First-principles data

orthorhombic CaLi₂Rb₂Se₄Zn (C222)
functional: DFT (r2SCAN)
average volume per atom: 27.7 Å³ per atom

hexagonal AsCa₂Cu₂Sb (P6̄m2), -2.4% biaxial strain parallel to (101̄0)
functional: hybrid DFT (HSE06)
average volume per atom: 21.1 Å³ per atom

orthorhombic AgGe (Cmcm)
functional: DFT (PBEsol)
average volume per atom: 17.6 Å³ per atom

trigonal C₆MoSi₅ (P3m1)
functional: MACE-MPA-0 (machine-learned potential)
average volume per atom: 10.9 Å³ per atom

monoclinic La₂SbSe (C2/m)
functional: MS-PBEl
average volume per atom: 31.6 Å³ per atom

orthorhombic Al₄As₃P (Pmm2)
functional: DFT (r2SCAN)
average volume per atom: 22.3 Å³ per atom

SrCdSn2O6 (R3)
functional: DFT (r2SCAN)
average volume per atom: 13.8 Å³ per atom

monoclinic MnS₆V₂ (C2/m)
functional: r2SCAN+D3(BJ)
remark: doubtful
average volume per atom: 18.1 Å³ per atom

MnCoGa (I4mm)
functional: PET-OMat-S (machine-learned potential)
average volume per atom: 12.8 Å³ per atom

Zn3Se2S (Cmc21)
functional: DFT (r2SCAN)
average volume per atom: 21.6 Å³ per atom

monoclinic AlInSSe₂ (Cc)
functional: DFT-LDA
average volume per atom: 24.9 Å³ per atom

rhombohedral CdHgSeTe (R3m)
functional: DFT (r2SCAN)
average volume per atom: 32.3 Å³ per atom